Simulation summary

Compound	Space group	System	Theory	Remark	Result
WIr2	C2/m	-	PET-OMAD-S (machine-learned potential)	-	formation energy from the elements -0.24 eV per atom
K2AlRhSeS3	Cm, no. 8	superlattice, 2/2 stacking	r²SCAN	-	average electron effective mass 1.17 m_e
TiNi2Si2	I4/mmm, no. 139	-	HSE06	doubtful: it includes the strain energy of another functional's geometry	formation energy from the elements -0.66 eV per atom
ZrTaC2	R-3m, no. 166	superlattice, 1/1 stacking	AM05	-	average DOS within approximately ±0.4 eV of the Fermi level 0.279 states/eV per atom
K2TaNbO6	R3m, no. 160	superlattice, 2/2 stacking	r²SCAN	-	average electron effective mass 0.58 m_e
B2AsP	P-4m2	2 + 2 superlattice	MGGAC	-	average electron effective mass 0.33 m_e
In2Ga2P2AsSb	P-4	2 + 2 superlattice	PBEsol	doubtful: the gap is so narrow that the bands may be inverted	average electron effective mass 0.02 m_e
Sc4Mn2Fe2Si3Ge	Pm, no. 6	superlattice, 2/2 stacking	BEEF-vdW	doubtful: it includes the strain energy of another functional's geometry	formation energy from the elements -0.57 eV per atom
Ir2SiGeP2	Pm, no. 6	superlattice, 2/2 stacking	WC	-	calculated VBM–CBM gap 0.00 eV
CaAsH	R3m	-	MACE-MPA-0 (machine-learned potential)	-	isotropic shear modulus μ (Hill approximation) 15.41 GPa; Young's modulus (Voigt–Reuss–Hill average) 40.89 GPa; C11 57.07 GPa; C12 40.09 GPa; C13 25.18 GPa; C33 60.13 GPa
LaZrP2	R-3m	-	r²SCAN	-	average DOS within approximately ±0.4 eV of the Fermi level 0.371 states/eV per atom
Ni2Sn2Al	P-3m1, no. 164	-	r2SCAN-L	doubtful: it includes the strain energy of another functional's geometry	formation energy from the elements -0.17 eV per atom